{"formula": "reaction H2O* + Cl* → HCl* + OH* on Al/Cu-terminated η2-CuAl(001) (axes b < c < a)", "xc": "r2SCAN+rVV10//rev-vdW-DF2", "remark": "not checked against measurements", "reaction energy with each species adsorbed separately [eV]": 0.95}
{"formula": "CH3OH* → CH3O* + H* on Ru(0001) precovered with 1.3 hfac nm⁻²", "case": "1.59 nm² cell, hfac: hexafluoroacetylacetonate", "xc": "optB88-vdW//rev-vdW-DF2", "remark": "not checked against measurements", "reaction energy with each species adsorbed separately [eV]": -0.41}
{"formula": "reaction MoCp2Cl2* → MoCp2Cl* + Cl* on Mo(110)", "xc": "r2SCAN+rVV10//rev-vdW-DF2", "remark": "this method puts whole depositions too far uphill; an adsorbate's ring lies on the surface, and has nearly left its metal", "reaction energy with each species adsorbed separately [eV]": -3.46}
{"formula": "the reaction Ti(CH3)Cl* → Ti(CH3)* + Cl* on Si/Ti-terminated C54-TiSi2(131) (axes a < b < c)", "xc": "rev-vdW-DF2", "remark": "this method puts whole depositions too far uphill", "reaction energy with each species adsorbed separately [eV]": 1.04}
{"formula": "elementary step MoCl2* + * → MoCl* + Cl* on Mo5Si3(110) with Si termination", "xc": "optB88-vdW//rev-vdW-DF2", "remark": "this method puts whole depositions too far uphill", "reaction energy with each species adsorbed separately [eV]": 0.20}
{"formula": "bare AlN(10-10)", "case": "etch step *AlCl2 + Cl2(g) → *AlCl2-Cl + Cl (on 1 Al and 1 N), where Cl is shared with Al (Cl2 splitting its Cl-Cl bond; once the site has reacted with 2 Cl2), 0.93 nm² cell", "xc": "RPBE//r2SCAN+rVV10", "remark": "not checked against measurements; other bonds change too; the product is barely a minimum; the product isn't quite the equation's", "reaction energy referenced to the separated reactants [eV]": -2.13}
{"formula": "fluorinated wurtzite ZnO(10-10) with 11.9 F/nm²", "case": "ligand transfer F* + BI3 → I* + BFI2, which hands I to a top Zn atom (originally bonded to 4 F and 1 O), cell area 1.34 nm²", "xc": "ωB97M-V//r2SCAN+rVV10", "remark": "not checked against measurements; the product has a lower form; the surface is metastable, as it has a lower form", "overall reaction energy, separated reactants to separated products [eV]": -0.84, "E_des(product) [eV]": 0.79}
{"formula": "hydroxylated α-Al2O3(0001) with 15.3 bridging OH/nm²", "case": "reaction O-H* + O-SiH2Cl* → (O)2SiH2* + HCl (later ligand exchange; following O-H* + SiH2Cl2 → O-SiH2Cl* + HCl; the grafted Si is bonded to one O of the surface), surface supercell of 1.37 nm²", "xc": "r2SCAN+rVV10", "remark": "not checked against measurements", "reaction energy to the separated products at the best site found [eV]": 0.76}
{"formula": "amorphous ZnSnO3", "case": "reaction Zn-O + NH3 → Zn-NH2 + H-O of one molecule with one Zn-O bond, at one 2.09 Å bond picked as typical, with the attacked Zn bonded to 4 O, and the leaving O to 2 Sn and 1 Zn at angles of 95° and 140° to the bond", "xc": "PBE0-D3(BJ) on r2SCAN+rVV10 geometries", "remark": "the same calculation in r2SCAN+rVV10 missed its lab check on reaction energies; a learned potential made the glass; other bonds change too; the search is unsure in glasses with a metal", "E(product) − E(empty glass) − E(free molecule) [eV]": 1.03}
{"formula": "elementary step PtF6* + Si* → PtF5* + SiF* on Pt(111)", "xc": "RPBE//rev-vdW-DF2", "remark": "this method puts whole depositions too far uphill", "reaction energy with each species adsorbed separately [eV]": -2.55}
{"formula": "surface dissociation step CH2CCHCO* + * → CHCCHCO* + H* on Al/Ru-terminated RuAl(110)", "xc": "optB88-vdW//rev-vdW-DF2", "remark": "not checked against measurements", "reaction energy with each species adsorbed separately [eV]": -0.58}
{"formula": "HfH(NH)F* → HfHF* + NH* on Hf/N-terminated HfN(100)", "xc": "optB88-vdW//rev-vdW-DF2", "remark": "this method puts whole depositions too far uphill", "reaction energy with each species adsorbed separately [eV]": 1.72}
{"formula": "elementary step WBr5* + B* → WBr4* + BBr* on W(110)", "xc": "rev-vdW-DF2", "remark": "this method puts whole depositions too far uphill", "reaction energy with each species adsorbed separately [eV]": -0.36}
{"formula": "Si0.5Ge0.5(100)-(2×1), with one H on each dimer atom", "case": "etch step (*Si)SiH3 + *Ge-H → *Si-*Ge + SiH4(g) (SiH4 leaving, with a neighbour's H; once the site has reacted with 2 H2), at the Si that starts bonded to H at 1.48, H at 1.49, H at 1.49 and Si at 2.35 Å, whose 2.35 Å bond breaks, 1.22 nm² cell", "xc": "RPBE//r2SCAN+rVV10", "remark": "r2SCAN+rVV10 missed its lab check on desorption; may include the relief of strain in an etched pit; one random arrangement of the alloy", "energy of reaction to form the isolated products [eV]": 1.00}
{"formula": "dissociation of adsorbed cyclo[CCCHCHCHCH] into cyclo[CCCCHCHCH]* and H* on Rh(100)", "xc": "rev-vdW-DF2", "remark": "not checked against measurements", "reaction energy with each species adsorbed separately [eV]": 1.18}
{"formula": "amorphous SiO2 with one OH group per six Si atoms (Si36O75H6 model)", "case": "reaction Si-O + CH3OH → Si-OCH3 + H-O of one molecule with one Si-O bond, site selected as typical, Si–O distance 1.62 Å, first shell of 4 O for the attacked Si and 2 Si for the leaving O, Si–O–Si = 128°", "xc": "PBE0-D3(BJ) on r2SCAN+rVV10 geometries", "remark": "the same calculation in r2SCAN+rVV10 missed its lab check on reaction energies; the glass is a bond-switching model", "E(product) − E(empty glass) − E(free molecule) [eV]": 0.71}
{"formula": "reaction ZrCp2Cl2* → Zr(cyclo[CCHCHCHCH])CpCl2* + H* on Al-terminated D023-ZrAl3(110)", "xc": "optB88-vdW//rev-vdW-DF2", "remark": "this method puts whole depositions too far uphill", "reaction energy with each species adsorbed separately [eV]": -0.25}
{"formula": "otherwise hydrogen-terminated 4H-SiC(0001) surface", "case": "reaction F* + H* → HF(g) (recombinative desorption) at two neighbouring top atoms (Si-F and Si-H), simulation cell of area 0.98 nm²", "xc": "RPBE//r2SCAN+rVV10", "remark": "not checked against measurements", "reaction energy ΔE with the products at infinite separation [eV]": 3.99}
{"formula": "Si(100)-(2×1), with one F on each dimer atom", "case": "etch step (*Si)SiF3 + Br(g) → *Si• + SiBrF3(g) (Br• breaking the last Si-Si back bond; once the site has reacted with 2 F2), 1.18 nm² cell", "xc": "r2SCAN+rVV10", "remark": "not checked against measurements; its electronic state is in doubt; without the halogen atom's spin-orbit coupling", "ΔE from separated reactants to adsorbed products, prior to desorption [eV]": -2.19}
{"formula": "clean GaN(0001) 2x2, Ga adatom model", "case": "reaction Zn(C2H5)2(g) → ZnC2H5* + C2H5* (dissociative adsorption; ZnC2H5 goes to the Ga rest atom and C2H5 to the Ga adatom) at an adatom and the nearest rest atom (bare Ga and bare Ga), surface supercell of 1.05 nm²", "xc": "rev-vdW-DF2//r2SCAN+rVV10", "remark": "not checked against measurements; one fragment hasn't reached its own site; other bonds change too", "energy of reaction, from isolated reactants to product [eV]": -1.66}
{"formula": "the reaction SiH3N(C(CH3)(NCH(CH3)2))(CH(CH3)2)* → SiH2N(C(CH3)(NCH(CH3)2))(CH(CH3)2)* + H* on Co(0001)", "xc": "r2SCAN+rVV10//rev-vdW-DF2", "remark": "not checked against measurements; a lower, chelated state may have been missed", "reaction energy with each species adsorbed separately [eV]": -2.49}
{"formula": "the reaction Ta(CH3O)5(NH3)* → Ta(CH3O)4(NH3)* + CH3O* on N-terminated ε-TaN(10-11)", "xc": "RPBE//rev-vdW-DF2", "remark": "this method puts whole depositions too far uphill", "reaction energy with each species adsorbed separately [eV]": -1.58}
{"formula": "amorphous phase of Si2N2O", "case": "reaction Si-O + H2S → Si-SH + H-O of one molecule with one Si-O bond, typical-bond average, N = 3", "xc": "rev-vdW-DF2 on r2SCAN+rVV10 geometries", "remark": "the same calculation in r2SCAN+rVV10 missed its lab check on reaction energies; a learned potential made the glass; at some sites the attacked bond doesn't fully break", "E(product) − E(empty glass) − E(free molecule) [eV]": 2.60}
{"formula": "cyclo[CH(SiH3)CHCHCHCH](ads) → Cp(ads) + SiH3(ads) on tetragonal MoSi2(110) with Mo/Si termination", "xc": "optB88-vdW//rev-vdW-DF2", "remark": "not checked against measurements", "reaction energy with each species adsorbed separately [eV]": 0.25}
{"formula": "reaction C2H2* → 2 CH* on Al-terminated θ-CuAl2(001) precovered with 5.5 N per nm²", "case": "A = 1.46 nm²", "xc": "RPBE//rev-vdW-DF2", "remark": "not checked against measurements; the surface itself rearranges; the layer rearranges into a higher form than its reference, and a lower one may exist; an adsorbed state may be short-lived", "reaction energy with each species adsorbed separately [eV]": -0.69}
{"formula": "hydrogenated a-SiCN containing 21 atom % H (Si46N32C26H28 supercell)", "case": "reaction Si-H + H2 → Si-H + H2 of one molecule with one Si-H bond, one low-product-energy Si–H bond of 1.46 Å, attacked Si with 1 H, 2 N and 1 C neighbours, leaving H with 1 Si neighbours", "xc": "r2SCAN+rVV10", "remark": "this method missed its lab check on reaction energies; the glass is a bond-switching model; this glass's gap and easiest reactions may be those of defects; an exchange, so it measures only a rearrangement of the glass", "ΔE_rxn (vs. free molecule + empty glass, by-product removed to the gas phase, negative = favourable) [eV]": 0.00}
{"formula": "loss of CH3CH(CH2)CH3 from Al(CH3CH(CH2)CH3)2(EtCp)* to give Al(CH3CH(CH2)CH3)(EtCp)* and CH3CH(CH2)CH3* on the Al termination of NiAl(100)", "xc": "RPBE//rev-vdW-DF2", "remark": "this method puts whole depositions too far uphill; a bond is so stretched that an adsorbate may be little more than its pieces; an adsorbate's ring lies on the surface, and has nearly left its metal", "reaction energy with each species adsorbed separately [eV]": -0.87}
{"formula": "amorphous phase of Y2O3", "case": "reaction Y-O + HCl → Y-Cl + H-O of one molecule with one Y-O bond, one scissile bond of 2.19 Å selected for a low-lying transition state, with 6 O around the target Y and 3 Y around the leaving O, whose other bonds are at 113° and 124° to it", "xc": "PBE0-D3(BJ) on r2SCAN+rVV10 geometries", "remark": "the same calculation in r2SCAN+rVV10 missed its lab check on reaction energies; a learned potential made the glass; other bonds change too; the search is unsure in glasses with a metal; the molecule falls apart with no barrier; the attacked bond doesn't fully break", "E(product) − E(empty glass) − E(free molecule) [eV]": -1.49}
{"formula": "splitting of surface-bound WO2Cl2 into adsorbed WO2Cl and one chlorine adatom on the silicon-terminated (112) face of tetragonal WSi2 precovered with 12.9 oxygen atoms per square nanometer", "case": "A = 1.24 nm²", "xc": "r2SCAN+rVV10//rev-vdW-DF2", "remark": "this method puts whole depositions too far uphill; the surface itself rearranges; an adsorbed state may be short-lived; it may split as it lands; the layer rearranges into a higher form than its reference, and a lower one may exist; may include a further rebuilding of the surface", "reaction energy with each species adsorbed separately [eV]": -1.73}
{"formula": "otherwise clean InAs(001)-β2(2×4)", "case": "reaction CH3* + H* → CH4(g) (recombinative desorption) at a threefold atom at the trench's edge and the dimer atom that it bears (In-CH3 and As-H), 2.96 nm² cell", "xc": "rev-vdW-DF2//r2SCAN+rVV10", "remark": "not checked against measurements", "reaction energy ΔEr to the isolated products [eV]": -0.49, "pre-desorption reaction energy (to adsorbed products) [eV]": -0.65, "energy required to desorb the gaseous product [eV]": 0.16}
{"formula": "Cl-terminated (-111) surface of monoclinic HfO2 with 9.2 Cl atoms per nm²", "case": "ligand transfer Cl* + HCOOH → HCOO* + HCl, which hands HCOO to a top Hf atom (originally bonded to 4 O and 3 Cl), cell area 1.31 nm²", "xc": "HSE06-D3(BJ)//r2SCAN+rVV10", "remark": "not checked against measurements; a far lower form of the product probably exists; includes the strain of a crowded layer; the product has a lower form", "overall reaction energy, separated reactants to separated products [eV]": 0.35}
{"formula": "fluorinated β-Ga2O3(010), θ(F) = 11.6 nm⁻²", "case": "ligand transfer F* + SiH2Cl2 → Cl* + SiH2FCl, which hands Cl to a top Ga atom (originally bonded to 3 F and 2 O), cell area 1.37 nm²", "xc": "HSE06-D3(BJ)//r2SCAN+rVV10", "remark": "not checked against measurements; the ligand ends on another atom; the surface is metastable, as it has a lower form", "ΔE from the most strongly bound state found to the isolated products [eV]": 0.89}